Q: What does B2GP-PLYP-D3(BJ)//ωB97X-D3(BJ) give for the gas-phase dissociation ZrMeF3 → ZrMeF2 + F (remark: not checked against measurements)?
A: The bond dissociation energy at 0 K is 6.86 eV.

Task: estimate the r²SCAN with a full core hole result for an O atom (neighbours Ga at 1.86 Å (which has 4 O), Zn at 1.99 Å (4 O), In at 2.13 Å (5 O); 1.7 Å from the defect) at an O vacancy (charge +2; the missing O was bonded to 1 In, 1 Ga and 1 Zn; nearest metals Zn at 2.0 Å, In at 2.3 Å, Ga at 2.9 Å, Zn at 3.2 Å and Ga at 3.3 Å) in amorphous InGaZnO4 of low density (4.75 g/cm³) (remark: such values missed their lab check; a learned potential made the glass).
Answer: shift of the onset of the O K-edge absorption (relative to the same atom without the defect) 0.24 eV and shift of the centroid of the O K-edge absorption (relative to the same atom without the defect) -0.06 eV